First-principles data

When AgCuLi2O4 (No. 25) is calculated with SevenNet-l3i5 (machine-learned potential) (remark: doubtful: the cell and its end members may not have kept one structure), the enthalpy of mixing ΔH_mix from the Pmmm end members Cu3AgO4 and Li3AgO4 is -52.30 meV/atom.